DFT-PBEsol gives Mn-for-Si substitution at the Si-terminated CoSi2(111)/N-terminated TaN(0001) (WC-type) CSL interface (one solute atom per 0.86 nm², with TaN strained -2.2% and -2.2% to fit a 7:12 surface-cell match at 10.9° rotation) (remark: not checked against measurements; an idealized interface, with no sites tried inside the TaN; a lower structure may exist; the clean interface may be only metastable) an E_seg at the most stable segregation site, relative to a substitutional site in bulk CoSi2 (negative if bound) of -0.59 eV.